{"compound": "a-In-Ga-Zn-O (In:Ga:Zn = 2:1:1) containing an O_i defect", "system": "at a site where it rests at charge 0 as a peroxide ion, with O bonded to Ga at 2.09 Å, In at 2.29 Å, and O bonded to In at 2.18 Å, In at 2.19 Å, Fermi level at the conduction band minimum, against ½O2", "method": "HSE06", "remark": "a learned potential made the glass; not checked against measurements, and a related check on crystals missed; one site in one model", "formation energy in charge state 0 [eV]": 0.87, "formation energy in charge state -2 [eV]": -0.72}
{"compound": "SiH₂I* → SiHI* + H* on the Si-terminated TaSi₂(10-12) surface", "method": "rev-vdW-DF2", "remark": "not checked against measurements", "ΔE of reaction with adsorbates at infinite separation [eV]": -0.34}
{"compound": "amorphous phase of In-Ga-Zn-O with 3:2:1 cation stoichiometry", "system": "O atom (of those within 4 Å) whose 1s level changes most at an O vacancy holding one H (charge -1; with two electrons trapped on metals)", "method": "HSE06 ΔSCF on r2SCAN geometries", "remark": "not checked against measurements; a learned potential made the glass; without the cell's charged background, about 0.2 eV higher per unit of positive charge; most sites may ionize in a larger cell; some sites include a lasting rearrangement of the glass; most sites are probably less stable than at charge +1", "O 1s XPS binding-energy shift from the element's mean in the defect-free film (6-site average) [eV]": -0.45, "lowest O 1s core-level shift among 6 sites, relative to the mean O 1s binding energy of the defect-free film [eV]": -0.80, "ΔBE(O 1s) relative to the O mean in the defect-free film (max of 6 sites) [eV]": 0.21}
{"compound": "second intermediate along the reaction coordinate for Si–N cleavage by HF₂⁻ in water (SiBN modeled as a Si(OH)₃-NHBH₂ cluster)", "system": "3 further explicit waters, etchant at 1 mol/L, associative path; at this point: adduct", "method": "ωB97M-V/SMD//B3LYP-D4", "Wiberg bond index of the Si–N bond to the leaving group": 0.35, "IAO atomic charge at the Si centre [e]": 1.92, "IAO partial charge of the leaving nitrogen atom [e]": -0.84, "WBI(Si–F, new bond)": 0.53}
{"compound": "alpha-Ga₂O₃", "system": "H substituting for O, with the pure elements as reservoirs", "method": "r2SCAN with HSE06 band edges", "remark": "not checked against measurements", "defect formation energy at mid-gap [eV]": 3.16, "favored charge state for the Fermi level at the gap center [e]": 1}
{"compound": "isolated neutral Ar–K diatomic system", "system": "lowest electronic state found", "method": "scalar-relativistic r2SCAN", "ΔE from the lowest to the next-lowest electronic configuration found at R = 0.7 Å [eV]": 0.28, "ΔE from the lowest to the next-lowest electronic configuration found at R = 0.8 Å [eV]": 0.44, "ΔE from the lowest to the next-lowest electronic configuration found at R = 0.9 Å [eV]": 0.25, "ΔE from the lowest to the next-lowest electronic configuration found at R = 1 Å [eV]": 0.01, "ΔE from the lowest to the next-lowest electronic configuration found at R = 1.1 Å [eV]": 0.02, "ΔE from the lowest to the next-lowest electronic configuration found at R = 1.2 Å [eV]": 0.63}
{"compound": "Mo(110), with half a layer of O in threefold hollows (2×1)", "system": "C atom (in C5H7O2; bonded to H and 2 C) of reacted acetylacetone (enol) (split into C5H7O2 (on Mo) and H (on Mo)), coverage 0.89 per nm²", "method": "RPBE ΔSCF on r2SCAN+rVV10 geometries", "remark": "not checked against measurements; other products may be lower", "core-level C 1s binding-energy shift (relative to C bonded to H and 2 C in gaseous Hacac, after adding the adsorbate-free surface's work function) [eV]": -0.98}
{"compound": "reaction Rh(C2H4)(Cp)* → Rh(C2H4)* + (Cp)* on Rh(111)", "method": "rev-vdW-DF2", "remark": "this method puts whole depositions too far uphill", "ΔE of reaction with adsorbates at infinite separation [eV]": -0.36}
{"compound": "As₂Se₃", "space_group": "C2/m", "system": "Mg at an interstitial site", "method": "DD-RSH-CAM", "remark": "a further charge may be stable; a lower state may be missing; this method missed its lab check", "most positive stable charge state [e]": 2, "lowest charge state that is stable [e]": 0.00}
{"compound": "cyclic adsorbate cyclo[CH₂CH₂CH₂CH₂CH₂CH] on an Ir(211) slab", "method": "rev-vdW-DF2", "remark": "this method missed its lab check", "formation energy (reference species: CH₄(g), H₂(g)) [eV]": 3.11}
{"compound": "4H-SiC", "system": "O at an interstitial site next to P substituting for Si, 4H polytype, charge +1, on the Si site with 4 C at 1.88 to 1.89 Å and the C site with 4 Si at 1.88 to 1.90 Å", "method": "r²SCAN", "remark": "such values missed their lab check", "initial-state shift in Si 2p core-electron binding energy (ΔCEBE) from its perfect-crystal value, for a single atom 3.5 Å from the defect center [eV]": 0.35, "initial-state shift in C 1s core-electron binding energy (ΔCEBE) from its perfect-crystal value, for a single atom 3.6 Å from the defect center [eV]": 0.36, "initial-state shift in C 1s core-electron binding energy (ΔCEBE) from its perfect-crystal value, for a single atom 3.7 Å from the defect center [eV]": 0.41, "initial-state shift in Si 2p core-electron binding energy (ΔCEBE) from its perfect-crystal value, for a single atom 3.9 Å from the defect center [eV]": 0.53, "initial-state shift in Si 2p core-electron binding energy (ΔCEBE) from its perfect-crystal value, for a single atom 4.2 Å from the defect center [eV]": 0.32}
{"compound": "α-cristobalite SiO2(101) with 4.9 single silanols per nm²", "system": "N atom (in C6H15HfN2; bonded to 2 C and Hf; accepting an H bond from O) of the adsorbed product of the step O-Hf(NEtMe)3* → O-Hf(NEtMe)(NMeCHMe)* + HNEtMe (earlier: Hf(NEtMe)4 binds at O-H and loses NEtMe as HNEtMe), coverage 0.61 per nm²", "method": "PBEsol ΔSCF on r2SCAN+rVV10 geometries", "remark": "its lab check passed, but had no case like this; the product may have lower forms", "binding energy E_b of the nitrogen 1s level with respect to the vacuum level of the surface without adsorbates (calibrated to one measured line) [eV]": 403.34}
{"compound": "cubic Sc2O3", "space_group": "Ia-3", "system": "Si on Sc's site, on the 24d site with 6 O neighbours at a mean 2.12 Å", "method": "HSE06", "r_min(Si–O), charge state q = +1 [Å]": 1.69, "Si dopant offset from the lattice site at q = +1 [Å]": 0.28, "r_min(Si–O), charge state q = -1 [Å]": 1.67, "Si dopant offset from the lattice site at q = -1 [Å]": 1.28}
{"compound": "Mg/Ta co-substituted AlN in the layered hexagonal phase, kept flat, with cation-site fractions of 25% and 12.5%, respectively", "system": "clamped to the wurtzite phase's (0001) plane at -2% biaxial strain, one quasi-random Al30Mg12Ta6N48 cell", "method": "r2SCAN+rVV10", "V per cation [Å^3]": 19.72, "c/a": 1.453, "mean biaxial stress (tension positive) [GPa]": -40.0}
{"compound": "bixbyite In2O3", "space_group": "Ia-3", "system": "vacancy on In's site, C2-symmetric In site, charge -3, no free-carrier scattering", "method": "PBEsol (partly with r2SCAN force constants) + T-matrix and Boltzmann transport", "remark": "the same calculation in r2SCAN missed its lab check on dopants that give free carriers; the defect's scattering is probably a little low; the change in the bonds probably reaches beyond the atoms calculated; rough, as it's largely extrapolated to long waves; a lower structure may have been missed; this charge state may not be the stable one", "κ_L at 300 K with 1 × 10²¹ defects/cm³ [W m⁻¹ K⁻¹]": 4.81}
{"compound": "non-polar orthorhombic Hf₀.₂₅Zr₀.₇₅O₂ (space group Pbcn)", "system": "stress-free, one quasi-random Zr24Hf8O64 cell", "method": "r²SCAN", "shortest lattice parameter of the pseudocubic cell [Å]": 4.968, "intermediate pseudocubic lattice parameter [Å]": 5.229, "largest of the three pseudocubic cell lengths [Å]": 5.727}
{"compound": "H atom elimination from CF₃CH₂ upon gas-phase electron capture to leave the CF₃CH⁻ anion", "system": "parent molecule: 2,2,2-trifluoroethyl radical", "method": "ωB97M-V//ωB97X-D3(BJ)", "remark": "not checked against measurements", "thermodynamic threshold (T = 0 K) [eV]": 2.76}
{"compound": "gaseous CF2ClI⁻", "system": "doublet, anion of: chlorodifluoroiodomethane", "method": "ωB97X-D3(BJ)", "C partial atomic charge (Hirshfeld) [e]": 0.02, "Hirshfeld atomic charge of each F [e]": -0.13, "Cl partial atomic charge (Hirshfeld) [e]": -0.17, "I partial atomic charge (Hirshfeld) [e]": -0.59, "Hirshfeld ρ_s(C)": 0.43, "Hirshfeld spin population on each F atom": 0.04}
{"compound": "gas-phase dissociative ionization e⁻ + SnF4(SMe2) → SnF4⁺ + Me2S + 2 e⁻", "method": "PBE0-D3(BJ)//ωB97X-D3(BJ)", "remark": "not checked against measurements", "thermodynamic threshold (T = 0 K) [eV]": 14.86}
{"compound": "GeF₃-OGe(OH)₃ in an aqueous medium", "system": "before any attack on the bond shown by the dash", "method": "B3LYP-D4/C-PCM", "length of the Ge–O bond to the leaving group [Å]": 1.719}
{"compound": "the gas-phase reaction HfCp(OiPr)3 → HfCp(OiPr)2 + OiPr", "method": "ωB97M-V//PBE0-D3(BJ)", "remark": "not checked against measurements", "bond strength as the dissociation enthalpy at T = 298 K [kJ/mol]": 475.4, "ΔG (298 K, 1 bar) [kJ/mol]": 415, "ΔG (500 K, 1 bar) [kJ/mol]": 372, "ΔG (700 K, 1 bar) [kJ/mol]": 329}
{"compound": "KNi2In9", "space_group": "P6/mmm", "system": "r2SCAN structure", "method": "r2SCAN + SOC", "average Fermi velocity [×10⁵ m/s]": 7.21}
{"compound": "e + RhI(CO)₃ → I + Rh(CO)₃+ + 2e (dissociative ionization, gas phase)", "method": "CCSD(T)//ωB97X-D3(BJ)", "remark": "not checked against measurements", "thermodynamic threshold (T = 0 K) [eV]": 10.16}
{"compound": "surface dissociation step CH₃NCH₂CHN(CH₂)CH₃* + * → CH₃N(CH₂)CHCHNCH₃* + H* on Co/Si-terminated CoSi(100)", "method": "harmonic transition-state theory on r2SCAN+rVV10//rev-vdW-DF2", "remark": "the same calculation in rev-vdW-DF2 missed its lab check on barriers; the slab's lower magnetic state isn't used", "log10 of the forward rate constant in s⁻¹ at 200 °C": 3.0, "log10 of the forward rate constant in s⁻¹ at 300 °C": 4.8, "log10 of the forward rate constant in s⁻¹ at 400 °C": 6.1, "300 °C reverse rate constant per site at unit coverages, log10(k/s⁻¹)": 3.1}
{"compound": "Pca2₁ HfO₂ with 75% Zr on the cation sites", "system": "stress-free, one quasi-random Zr24Hf8O64 cell, uniform polarization reversal with oxygen crossing the cation planes, through Pbcm", "method": "r2SCAN+rVV10", "remark": "not checked against measurements", "ferroelectric switching barrier [meV per formula unit]": 138.3, "E_reversed − E_initial (dopants fixed in place) [meV per formula unit]": 0.0, "ferroelectric polarization P_s along c, half of the total reversal 2P_s [μC/cm²]": 66.9}
{"compound": "gaseous GeMe2Cl2", "method": "PBE0-D3(BJ)", "Ge-C bond length (central atom to ligand) [Å]": 1.927, "Ge-Cl bond length (central atom to ligand) [Å]": 2.157, "intrinsic atomic orbital (IAO) charge of the central Ge atom [e]": 1.07, "QTAIM charge on the central Ge [e]": 1.77}
{"compound": "interstitial S inside the layer in free-standing monolayer 2H-MoS2", "method": "r2SCAN+rVV10", "remark": "the same atoms are lower as another defect; such values missed their lab check", "(2+/1+) thermodynamic transition level above the valence band edge [eV]": -0.22, "(2+/1+) thermodynamic transition level below the conduction band edge [eV]": 1.99, "vacuum-aligned ε(+2/+1) [eV]": -6.38, "(1+/0) thermodynamic transition level above the valence band edge [eV]": 0.42, "donor ionization energy (1+/0) [eV]": 1.34, "vacuum-aligned ε(+1/0) [eV]": -5.74}
{"compound": "the gas-phase dissociative ionization e⁻ + RhH(PF3)2 → RhH(PF3) + PF3⁺ + 2 e⁻", "method": "PBE0-D3(BJ)//ωB97X-D3(BJ)", "remark": "not checked against measurements", "thermodynamic threshold (T = 0 K) [eV]": 12.77}
{"compound": "H interstitial near the interface between HfO₂/SiO₂ and Si₀.₅Ge₀.₅(001) strained to Si", "system": "6.7 Å into the Si0.5Ge0.5 from interface 1, the upper (001) face of Si0.5Ge0.5 against SiO2, bonded to 1 Ge + 1 Si at charge +1, bonded to 1 Si at charge -1", "method": "HISS", "remark": "one site in one model; includes a wider rearrangement of the stack; its depth differs with its charge; the same calculation in HSE06 missed its lab check", "effective correlation energy U_eff at charge state 0 [eV]": -0.50}
{"compound": "gas-phase reaction HfCl4(PMe3) → HfCl4 + PMe3", "method": "PBE0-D3(BJ)", "length of the Hf-P bond to the dissociating ligand before dissociation [Å]": 2.771, "Σ(Wiberg-Mayer bond orders) to the leaving ligand": 0.43, "relaxed force constant of the breaking bond [N/m]": 86, "total Bader charge of the departing ligand in the reactant complex [e]": 0.15, "vertical electronic dissociation energy (unrelaxed fragments) [kJ/mol]": 152}
{"compound": "the reaction Al(C2H5)F* → AlF* + C2H5* on Al-terminated γ-TiAl(110)", "method": "harmonic transition-state theory on RPBE//rev-vdW-DF2", "log10 of the forward rate constant in s⁻¹ at 200 °C": 7.2, "log10 of the forward rate constant in s⁻¹ at 300 °C": 8.2, "log10 of the forward rate constant in s⁻¹ at 400 °C": 8.9, "300 °C reverse rate constant per site at unit coverages, log10(k/s⁻¹)": 11.4}
{"compound": "amorphous phase of In-Ga-Zn-O with 4:2:3 cation stoichiometry", "system": "O atom (bonded to 2 In, 1 Ga and 1 Zn at 1.87 to 2.19 Å), defect-free, quenched sample 5", "method": "r2SCAN with semicore states", "remark": "such values missed their lab check; a learned potential made the glass", "¹⁷O quadrupolar coupling constant C_Q [MHz]": -3.09}